Crystal	Symmetry	Method	Result
C14H18ClNO2	P-1	r2SCAN+rVV10	electron effective mass m* 2.90 m₀
Zn2CuBa2	C2/m	r²SCAN	cell volume per atom 30.1 Å^3/atom
KAgTiBr6	P-31c	r2SCAN+rVV10	formation energy -1.25 eV/atom
C10H10N2O8	P-1	r2SCAN+rVV10 shifted to the HSE06 gap	long-wavelength limit of the optical refractive index n∞ 1.80; high-frequency dielectric constant ε∞ 3.23; refractive index n (λ = 589 nm) 1.86; birefringence Δn at long wavelengths 0.444; refractive-index anisotropy at 589 nm 0.531; V-number 15
Zn12InAl6	R-3m	r²SCAN	cell volume per atom 17.0 Å^3/atom
Y2Si3O3N4	P-421m	r²SCAN	elastic constant C11 325 GPa; elastic constant C12 126 GPa; elastic constant C13 87.9 GPa; elastic constant C33 293 GPa; elastic constant C44 86.6 GPa; elastic constant C66 128 GPa
Rb2Li3F5	Ibam	r2SCAN shifted to the HSE06 gap	photon energy hν at the 1 per micron onset of direct absorption 7.80 eV; calculated absorption onset relative to the band gap 0.21 eV; photon energy hν at the 10 per micron onset of direct absorption 9.02 eV; direct-transition absorption coefficient α(589 nm) 0.00 per μm; ideal solar conversion efficiency of a 0.5 micron thick PV cell without phonon-assisted absorption 0.0 %
Ir4La2GeP3	P-4m2	r²SCAN	D(EF) 0.52 per eV per atom
GaAg9Mg2	P4/mmm	r²SCAN	imaginary part of the interband dielectric function at 0.5 eV 83; imaginary part of the interband dielectric function at 0.75 eV 27; imaginary part of the interband dielectric function at 1 eV 13; imaginary part of the interband dielectric function at 1.25 eV 6.6; imaginary part of the interband dielectric function at 1.5 eV 3.9; imaginary part of the interband dielectric function at 2 eV 3.5
AgNi2F6	P42/mnm	r2SCAN+U	DOS effective mass md* of the conduction band 4.0 m₀; CB effective density of states at 300 K 2e+20 cm^-3; energy offset of the next same-spin conduction band 3.75 eV; hole effective mass 48 m₀; mdh* 22 m₀; NV (300 K) 2.6e+21 cm^-3
Ti6Ge2Sb	P-62m	r²SCAN	plasma frequency ωp 2.08 eV; root-mean-square Fermi velocity 2.56 ×10⁵ m/s; ρ·λ 31.1 ×10⁻¹⁶ Ω m²; lowest plasma frequency ωp 1.46 eV; maximum plasma energy ħω_p 2.94 eV; best-axis ρλ 15.8 ×10⁻¹⁶ Ω m²
In5Ba5O12	P-1	r²SCAN	elastic constant C45 -1.4 GPa; elastic constant C46 -0.5 GPa; elastic constant C56 9.9 GPa
KUO11N3	C2/c	r²SCAN	N–O nearest-neighbor distance 1.21 angstrom; U–O nearest-neighbor distance 1.77 angstrom; K–O nearest-neighbor distance 2.79 angstrom
InCdBiCl6	P-31c	r2SCAN+rVV10	⟨q_Bader⟩(Bi) 1.75 e; ⟨q_Bader⟩(Cd) 1.23 e; ⟨q_Bader⟩(In) 0.85 e; ⟨q_Bader⟩(Cl) -0.64 e
C30H18F4	P-1	r2SCAN+rVV10	⟨q_Bader⟩(C) 0.06 e; ⟨q_Bader⟩(H) 0.06 e; ⟨q_Bader⟩(F) -0.70 e
Zr4AgS8	F-43m	r²SCAN	D(EF) 0.31 per eV per atom
Au6Cu	P4/mmm	r²SCAN	⟨q_Bader⟩(Cu) 0.45 e; ⟨q_Bader⟩(Au) -0.07 e
TcICl3	Cc	r2SCAN+rVV10 shifted to the HSE06 gap	calculated absorption onset relative to the band gap 0.00 eV; photon energy hν at the 10 per micron onset of direct absorption 2.02 eV; direct-transition absorption coefficient α(589 nm) 18 per μm; ideal solar conversion efficiency of a 0.5 micron thick PV cell without phonon-assisted absorption 24.1 %
Ba2Mg3In4Ga	P-4m2	r²SCAN	shear modulus 20.3 GPa; Young's modulus of elasticity 51.5 GPa; negative ratio of transverse to axial strain 0.27; density ρ 5.09 g/cm³; bulk modulus B 36.7 GPa; elastic anisotropy (universal index) 0.24
FeCaB4	Pbam	r²SCAN	EFG Vzz (Ca) -0.85 ×10²¹ V/m²; η of the EFG at Ca 0.53; magnitude of the Ca quadrupole coupling constant 0.840 MHz; highest-frequency Ca NQR line 0.175 MHz; EFG Vzz (Fe) 4.31 ×10²¹ V/m²; η of the EFG at Fe 0.98
Fe6OF11	Amm2	r2SCAN+U	mh* (∥ a) 6.0 m₀
PrNiGa	Pnma	r²SCAN	elastic constant C44 33.0 GPa; elastic constant C55 29.1 GPa; elastic constant C66 23.9 GPa
TiCe2Na3Se6	C2/m	r2SCAN+rVV10	electron effective mass m* 1.70 m₀
ScYNa2S4	P2/m	r²SCAN	effective electron mass in the b direction 0.62 m₀; electron effective mass me* along the a direction 0.71 m₀; me* (⊥ ab) 1.2 m₀